Simulation summary

Compound  Symmetry  lab value  Method  Result
Sr4Bi2S  Cmce, #64  -  r²SCAN+rVV10  nearest-neighbour Sr–S distance 2.81 Å; nearest-neighbour Sr–Bi distance 3.32 Å
Rh2AgB  R-3m, #166  -  r²SCAN  number of electrons in occupied 4d states per Rh atom 8.3; rhodium 4d band centre (filled states only, Fermi level at zero) -2.70 eV; number of electrons in occupied 4d states per Ag atom 9.8; silver 4d band centre (filled states only, Fermi level at zero) -4.37 eV; number of electrons in occupied 2p states per B atom 2.2; boron 2p band centre (filled states only, Fermi level at zero) -4.86 eV
Nb2Mo2C3  C2/m, #12  -  r²SCAN  avg. Bader charge (Nb) 1.64 e; avg. Bader charge (Mo) 0.92 e; avg. Bader charge (C) -1.71 e
BiInS  C2/m, #12  -  r²SCAN with spin–orbit coupling  magnitude of the valence-band spin splitting 0.00 meV; valence-band spin-splitting coefficient α 0.00 eV Å; spin splitting of the conduction band 0.00 meV; spin-splitting strength α in the conduction band 0.00 eV Å
HgAs2Cl6  C2/c, #15  -  r²SCAN+rVV10  Hg-5d N(E_F) per eV per Hg atom 0.006; As-4s N(E_F) per eV per As atom 0.033; As-4p N(E_F) per eV per As atom 0.46; Cl-3p N(E_F) per eV per Cl atom 0.083
KGd(CO3)F2  Fddd  -  r²SCAN  m*_DOS (electrons) 10 m0; N_c at 300 K 8.1e+20 cm⁻³; ΔE to next CB (same spin) 0.00 eV; spin splitting between the conduction band edges 0.99 eV; effective hole mass 11 m0; m_dh* 10 m0
CsSF5  P21/m, #11  -  r²SCAN shifted to the HSE06 gap  direct optical absorption onset E_onset at 1 μm⁻¹ 6.76 eV; theoretical absorption onset relative to the band gap 0.05 eV; direct optical absorption onset E_onset at 10 μm⁻¹ 7.01 eV; α_dir(589 nm) 0.00 per μm; ideal solar conversion efficiency of a 0.5 micron thick PV cell without phonon-assisted absorption 0.0 %
Mg6CuIn  I4/mmm, #139  -  r²SCAN  number of electrons in occupied 3d states per Cu atom 9.8; copper 3d band centre (filled states only, Fermi level at zero) -3.02 eV; number of electrons in occupied 5s states per In atom 1.7; indium 5s band centre (filled states only, Fermi level at zero) -5.87 eV; number of electrons in occupied 5p states per In atom 3.6; indium 5p band centre (filled states only, Fermi level at zero) -2.82 eV
Cs2RbNpF8  I-4m2, #119  -  r²SCAN shifted to the HSE06 gap  n_∞ 1.51; optical dielectric constant 2.29; real part of the complex refractive index at 589 nm 1.53; long-wavelength birefringence 0.006; Δn(589 nm) 0.006; V_d 51
Cs2LiCr3F12  R-3m, #166  -  r²SCAN+U  m_h* (ab plane) 12 m0; hole effective mass along [001] 45 m0
Cu2NiSnO4  P2/m, #10  -  HSE06  largest sphere-integrated Ni moment magnitude 1.71 Bohr magnetons
SrCuMnSe3  Cmcm, #63  -  r²SCAN  N(E_F) 0.45 per eV per atom
GdBiO4  P21/c  -  r²SCAN  G 58.5 GPa; Young's modulus of elasticity 152 GPa; transverse contraction ratio 0.30; density ρ 8.64 g/cm^3; bulk modulus (K) 125 GPa; universal elastic anisotropy (A_U) 0.78
ThGe  Fm-3m  -  r²SCAN  avg. Bader charge (Th) 1.76 e; avg. Bader charge (Ge) -1.76 e
Er2Mg  I4/mmm  -  r²SCAN  G 25.3 GPa; Young's modulus of elasticity 63.9 GPa; transverse contraction ratio 0.26; density ρ 7.00 g/cm^3; bulk modulus (K) 44.2 GPa; universal elastic anisotropy (A_U) 3.1
Zn2GaAsO6  C2/c, #15  -  r²SCAN  energy above the hull (EAH) 37 meV per atom; cohesive energy of the solid 4.23 eV/atom; density ρ 5.89 g/cm^3
Y5ScAu6  Immm, #71  -  r²SCAN  density of states at the Fermi level with spin-orbit coupling 0.50 per eV per atom
wurtzite CdO  -  CdO (phase not stated): optical gap 2.1 eV (table mostly from optical gaps)  r²SCAN  electronic band gap at the r2SCAN level without SOC 0.18 eV
BaIrB  P4/nmm, #129  -  r²SCAN+rVV10  worst-axis resistivity scaling figure of merit ρ_0 × λ 102 ×10⁻¹⁶ Ω m²
AuSb2  Cmcm, #63  -  r²SCAN+rVV10  mean Au Bader volume 23.9 Å³; mean Sb Bader volume 25.0 Å³
BaMg2Ag4Al  R-3m, #166  -  r²SCAN  absorptive part of the interband relative permittivity at 3 eV 5.8; absorptive part of the interband relative permittivity at 5 eV 2.5
ordered Zr0.2Ti0.8Co  P4/mmm, #123  -  r²SCAN  absorptive part of the interband relative permittivity at 3 eV 26; absorptive part of the interband relative permittivity at 5 eV 9.6
Y3TaRu4  P4/mmm, #123  -  r²SCAN  plasma energy ħω_p 5.02 eV; v_F,rms 7.23 ×10⁵ m/s; resistivity–mean free path product (ρλ) 14.3 ×10⁻¹⁶ Ω m²; ω_p,min 4.13 eV; largest principal plasma frequency 5.41 eV; resistivity scaling figure of merit ρλ for the best axis 12.4 ×10⁻¹⁶ Ω m²
La3Pd8Zn3  C2/m, #12  -  r²SCAN  absorptive part of the interband relative permittivity at 3 eV 15; absorptive part of the interband relative permittivity at 5 eV 6.4